Computed values

Pd6Au5Al in Immm, neutral Au vacancy (site 2 of 3), 24-atom cell, from the pure elements
functional: r2SCAN
defect formation enthalpy ΔHf: 1.51 eV

rhombohedral CoI3 in R-3, sheet, 2-layer
functional: TM
electron affinity (EA): 4.55 eV

tetragonal CaLaZn in I4mm, neutral point defect Ca_Zn, simulation box of 27 atoms
functional: r2SCAN
average outward displacement of the defect's nearest neighbors: 0.218 Å
greatest distance moved by any host atom: 0.272 Å

Mo4Rh8Co3Ni in Cm
functional: PBEsol
density of states within about 0.4 eV of the Fermi energy: 0.839 states/eV per atom
DOS spin polarization near EF: -2.66 %
maximum spin magnetic moment on a single atom: 0.741 μB
ΔH_mix relative to MoRh2Co (Amm2) and MoRh2Ni (Amm2): 1.211 meV per atom

tetragonal MnRu5Al4(110) surface in P4/mmm, 6.3 Å thick
functional: r2SCAN
net magnetic moment μ: 0.30 μ_B/atom

orthorhombic SrScCuSeTe2(110) surface in Cmcm, 4.0 Å thick
functional: PET-OMat-S (machine-learned potential)
E_surf: 0.46 J/m^2

rhombohedral K3Au3As2 in R-3m
functional: PBEsol+D3
mean atomic volume: 25.5 Å^3/atom

monoclinic Hf2Nb3TiC6(100) surface in C2/m, 9.5 Å thick
functional: HSE06
calculated bandgap energy: 0.00 eV

K2MoO2S2 in C2/c, Sb substituting for S, 1 in 8
functional: DSH
remark: doubtful: a missing or small moment may come from starting with too little spin, or none
calculated widest DOS gap near the Fermi level EF: 1.015 eV
calculated HOMO-LUMO gap: 0.000 eV
cell spin magnetic moment: 0.000 μB
maximum spin magnetic moment on a single atom: 0.000 μB

tetragonal HfNi4 in I4/m
functional: r2SCAN
a-axis lattice constant: 5.797 Å
unit cell dimension c: 3.655 Å
crystallographic density Dx: 11.17 g cm⁻³
average nearest-neighbor distance ⟨dNN⟩: 2.450 Å
average nearest-neighbor distance around Hf (CN = 12): 2.623 Å

orthorhombic La3FeC3(100) surface in Cmcm, 8.6 Å thick
functional: HSE06
net magnetic moment μ: 0.36 μ_B/atom

tetragonal Sc2AsSb in P4/mmm, point defect Bi_As, 1 of 8 replaced
functional: r2SCAN+rVV10
energy of substitution: 1.20 eV